ordered AlIn0.5Ga1.5As2N [Cm] was studied in DFT-PBE (remark: doubtful: it includes the strain energy of another functional's geometry), where its enthalpy of mixing ΔH_mix from the P31m end members Al2InGa3As6 and Al2InGa3N6 equals 121.1 meV per atom.